Computed values

At the r²SCAN+rVV10 level, tetragonal Cu2GaAlSe4 [#82] shows a density of 5.23 g/cm³, an energy above competing phases of 1 meV/atom and a cohesive energy of 3.87 eV/atom.
According to r²SCAN, monoclinic Mg3Ni2O6 [#12] has a density of 4.56 g/cm³, an energy above competing phases of 156 meV/atom and a cohesive energy of 4.84 eV/atom.